Computed values

formula & space group & theory & DOS near E$_F$ (about ±0.4 eV) [states/eV per atom] \\
\hline
Nb$_4$Pd$_9$Pt$_3$ & Cm & optB88-vdW & 0.562 \\